Calculated properties

CdBe5Se6 in P31m, (10-10) surface by DFT-r2SCAN → surface energy 0.4 J/m2
monoclinic Zr10Ir9AuGe2Sb8(010) surface in Cm by r2SCAN+rVV10 (remark: may be polar) → surface energy 2.0 J/m2
TlGaAlI3 in P21/m, (10-1) surface by r2SCAN+rVV10 → surface energy 0.2 J/m2
rhombohedral HfGe4S6(13-41) surface in R3c by r2SCAN+rVV10 (remark: perhaps lowered by a distortion) → surface energy 0.2 J/m2
rhombohedral KCr(TeO3)2(0001) surface in R3 by r2SCAN+U → surface energy 0.1 J/m2
trigonal Cu2Mg2CdTe4(10-13) surface in P-3m1 by r2SCAN+rVV10 → surface energy 0.4 J/m2
hexagonal AgCl(10-13) surface in P6_3/mmc by DFT-r2SCAN → surface energy 0.2 J/m2
InAlO3 in P63/mmc, (21-30) surface by r2SCAN+rVV10 → surface energy 1.6 J/m2
Na2Ba2O in P63/mmc, (10-13) surface by DFT-r2SCAN → surface energy 0.3 J/m2
CdAs2 in Pna21, (110) surface by DFT-r2SCAN → surface energy 0.5 J/m2
cubic Sr2TiGeO6(210) surface in Fm-3m by DFT-r2SCAN → surface energy 1.2 J/m2
cubic K2IrTaO6(100) surface in Fm-3m by DFT-r2SCAN → surface energy 1.0 J/m2